{"compound": "monoclinic Ag1 Bi1 O2", "space_group": "C2/m", "method": "PET-OMat-S (machine-learned potential)", "volume [Å³/atom]": 19.0}
{"compound": "(0001) rhombohedral Al1 Ga1 O3 surface", "space_group": "R3̄", "system": "thickness t = 4.5 Å", "method": "HSE06@PBE", "valence band maximum below the vacuum level [eV]": 7.21}
{"compound": "orthorhombic Co1 F4 Ni1", "space_group": "Cmmm", "system": "Cr-on-Co substitution, 1 out of 4", "method": "DFT-PBE", "remark": "doubtful", "substitutional energy [eV]": -1.99}
{"compound": "trigonal C1 Hf1 N2 Zr2", "space_group": "P3m1", "system": "neutral Hf-site vacancy, supercell of 24 atoms", "method": "BLYP", "electronic DOS in a window of about ±0.4 eV centered on the Fermi energy [states/eV per atom]": 0.191}
{"compound": "monoclinic S2 Se2 Sn1 Zr1", "space_group": "Pm", "system": "two-dimensional crystal, 1L", "method": "PBE+D3(BJ)", "mean nearest-neighbour distance [Å]": 2.584, "z_max − z_min of the atomic positions [Å]": 3.140, "lattice parameter a [Å]": 3.674, "cell length b [Å]": 6.591}
{"compound": "YAlO3", "space_group": "R-3c", "system": "Cd substituting for Al, 25% Cd", "method": "DFT-PBEsol", "calculated largest Eg near the Fermi energy [eV]": 4.221, "calculated HOMO-LUMO gap [eV]": 0.000}
{"compound": "orthorhombic Ge2 Si1 Sn1", "space_group": "Pmn2₁", "method": "DFT-PBE", "remark": "doubtful: it includes the strain energy of another functional's geometry", "formation energy from the elements [eV per atom]": 0.07}
{"compound": "tetragonal Li1 Rh2 Si2", "space_group": "P4/mbm", "system": "Sb-on-Si substitution, 1 out of 12", "method": "DFT-r2SCAN", "lattice parameter a [Å]": 7.062, "c [Å]": 2.759, "mean dopant-site bond length (CN = 11) [Å]": 2.707, "change in cell volume per atom [%]": 2.882}
{"compound": "tetragonal O4 Ta1 W1", "space_group": "P4̄2₁m", "method": "DFT-r2SCAN", "electronic DOS in a window of about ±0.4 eV centered on the Fermi energy [states/eV per atom]": 0.338}
{"compound": "(112̄0) layered LiMoO₂ surface", "space_group": "R3̄m", "system": "thickness t = 8.3 Å", "method": "PET-MAD-S 1.6 (machine-learned potential)", "surface formation energy [J m⁻²]": 1.51}
{"compound": "hawleyite (cadmium monosulfide)", "system": "(110) slab, thickness t = 12.4 Å", "method": "DFT-PBE", "valence band maximum below the vacuum level [eV]": 5.98, "experiment": "CdS (phase not stated): ionisation energy 6.7 eV (single crystal, (110) face, 1x1 surface)"}
{"compound": "(112̄0) rhombohedral Al1 In1 N1 Sb1 surface", "space_group": "R3m", "system": "thickness t = 3.8 Å", "method": "DFT-PBE", "valence band maximum below the vacuum level [eV]": 5.05}
{"compound": "(001) tetragonal Cu1 Ge1 Hf1 surface", "space_group": "I4/mmm", "system": "thickness t = 6.7 Å", "method": "revPBE", "workfunction [eV]": 3.19}
{"compound": "(010) monoclinic C1 Si7 surface", "space_group": "Cm", "system": "thickness t = 5.4 Å", "method": "DFT-PBEsol", "electronic DOS in a window of about ±0.2 eV centered on the Fermi energy [states/eV per atom]": 0.214}
{"compound": "TaNbN2", "space_group": "P-6m2", "method": "DFT (LDA)", "calculated HOMO-LUMO gap [eV]": 0.000}
{"compound": "skippenite (Bi₂Se₂Te)", "system": "two-dimensional crystal, layer count 3", "method": "DFT (LDA)", "conduction band minimum below the vacuum level [eV]": 4.89}